* Cs2HgClBr3 (space group Immm): DFT-r2SCAN directionally averaged hole effective mass (harmonic mean) 0.679 m_0
* InAuSb₂ (space group Cmmm, no. 65): DFT-PBEsol K0 57 GPa